compound, case, functional, remark, yttrium segregation energy with respect to the slab center (negative values favor segregation) [eV per Y]
free-standing (010) slab of polar orthorhombic (Pca21) ZrO2 with 6 cation layers, "polar c axis, 2×1 surface cell (54 Å²), unpassivated, 2 Y_Zr + 1 V_O per cell, Y in the surface cation layer", one-shot HSE06 on r²SCAN+rVV10 orbitals and geometries, the same calculation in r2SCAN+rVV10 missed its lab check; the doped film is only metastable with the dopants in the middle; includes a rearrangement of a face with the dopants in the middle, 0.252
"slab model of the tetragonal Hf0.5Zr0.5O2 (101) surface (P42/nmc, free-standing, 6 cation layers)", "indexed on a 3.6 × 3.6 × 5.2 Å cell, Hf and Zr in alternate planes, with 2 H2O taken up on each face, doped with 2 Y for Hf and 1 O vacancy per 45 Å² cell, dopants in the second cation layer at the face with the higher vacuum level before doping", PBEsol on r²SCAN+rVV10 geometries, the same calculation in r2SCAN+rVV10 missed its lab check, -0.067